Simulation summary

compound & space group & theory & result \\
\hline
CaH(BH4) & C2/m & PBEsol & formation energy per atom -0.41 eV per atom \\
K2Mg(CO3)2 & P63mc & r²SCAN+rVV10 & magnetic moment 0.00 Bohr magnetons per atom \\